Calculated properties

gas-phase reaction Zn(nBu)Cl → ZnCl + nBu by PBE0-D3(BJ) → length of the Zn-C bond to the dissociating ligand before dissociation 1.927 angstrom, total WMBO to the leaving ligand 0.65, k_rel (relaxed force constant) of the bond undergoing dissociation 225 N/m, q_Bader(leaving ligand) in the reactant -0.29 e, vertical bond dissociation energy, electronic energy only 327 kJ/mol
gas-phase reaction Zn(CH2tBu)Cl → ZnCl + CH2tBu by PBE0-D3(BJ) → length of the Zn-C bond to the dissociating ligand before dissociation 1.926 angstrom, total WMBO to the leaving ligand 0.65, k_rel (relaxed force constant) of the bond undergoing dissociation 227 N/m, q_Bader(leaving ligand) in the reactant -0.30 e, vertical bond dissociation energy, electronic energy only 332 kJ/mol
the gas-phase reaction ZnH(CF3) → ZnH + CF3 by PBE0-D3(BJ) → length of the Zn-C bond to the dissociating ligand before dissociation 1.983 angstrom, total WMBO to the leaving ligand 0.43, k_rel (relaxed force constant) of the bond undergoing dissociation 205 N/m, q_Bader(leaving ligand) in the reactant -0.51 e, vertical bond dissociation energy, electronic energy only 326 kJ/mol
gas-phase reaction Zn(iPr)2 → Zn(iPr) + iPr by PBE0-D3(BJ) → length of the Zn-C bond to the dissociating ligand before dissociation 1.955 angstrom, total WMBO to the leaving ligand 0.52, k_rel (relaxed force constant) of the bond undergoing dissociation 205 N/m, q_Bader(leaving ligand) in the reactant -0.39 e, vertical bond dissociation energy, electronic energy only 290 kJ/mol
gas-phase reaction ZnMe(OMe) → Zn(OMe) + Me by PBE0-D3(BJ) → length of the Zn-C bond to the dissociating ligand before dissociation 1.904 angstrom, total WMBO to the leaving ligand 0.68, k_rel (relaxed force constant) of the bond undergoing dissociation 245 N/m, q_Bader(leaving ligand) in the reactant -0.33 e, vertical bond dissociation energy, electronic energy only 354 kJ/mol
the gas-phase reaction ZnHEt → ZnH + Et by PBE0-D3(BJ) → length of the Zn-C bond to the dissociating ligand before dissociation 1.939 angstrom, total WMBO to the leaving ligand 0.51, k_rel (relaxed force constant) of the bond undergoing dissociation 220 N/m, q_Bader(leaving ligand) in the reactant -0.39 e, vertical bond dissociation energy, electronic energy only 322 kJ/mol
gas-phase reaction Zn(iBu)2 → Zn(iBu) + iBu by PBE0-D3(BJ) → length of the Zn-C bond to the dissociating ligand before dissociation 1.947 angstrom, total WMBO to the leaving ligand 0.54, k_rel (relaxed force constant) of the bond undergoing dissociation 211 N/m, q_Bader(leaving ligand) in the reactant -0.40 e, vertical bond dissociation energy, electronic energy only 328 kJ/mol